Compound  Symmetry  System  Method  Remark  Vertical absorption energy for exciting an electron from the defect at charge 0 to the conduction band [eV]
monoclinic hafnia  P2₁/c  Irᵢ, net magnetization 0 μB (q = +1), 1 μB (q = 0)  hybrid DFT (HSE06)  one charge is never the lowest (negative U); such energies were too low in their lab check  2.70